DFT results

- Ta$_{2}$Mo$_{2}$Si$_{2}$BC$_{5}$ (Cm), two solute atoms near each other: HSE12s (remark: doubtful: it includes the strain energy of another functional's geometry) binding energy E$_{b}$ of the defect pair (negative for attraction) -6.250 eV